{"compound": "a-Y2O3/a-SiO2 interface with a nearby oxygen vacancy", "system": "3.0 Å into the amorphous SiO2 from interface 1, at a site bonded to 2 Si", "method": "r2SCAN", "remark": "one site in one model; a metastable level in HSE06; a nearby site is lower; a lower state of another sort isn't counted; includes a wider rearrangement of the stack; not converged with the cell's size; the same calculation in HSE06 missed its lab check", "+2/+1 trap level above the valence band edge of amorphous Y2O3 [eV]": 2.47}